Task: estimate the LAK on r2SCAN geometries result for a Ga atom (bonded to 4 O at 1.82 to 1.92 Å) in amorphous InGaZnO4 with a low mass density of 5.24 g cm⁻³ (melt-quench model no. 7, without defects) (remark: such values missed their lab check; a learned potential made the glass).
Answer: ⁷¹Ga C_Q 14.7 MHz